DFT results

Q: What does BLYP give for CaIrAu in No. 74?
A: The volume per atom is 20.8 Å³/atom.